First-principles data

According to RPBE, the (103) surface of tetragonal BaNi2As2 in I4/mmm (slab: large) has an Ead of F using RPBE of -1.512 eV.